{"formula": "NbW", "sg": "Pm-3m", "xc": "r²SCAN", "mean atomic volume [Å3/atom]": 17}
{"formula": "TiNbAlC", "sg": "No. 164", "case": "-4.5% uniaxial deformation along [0001]", "xc": "GGA-PBEsol", "mean atomic volume [Å3/atom]": 14}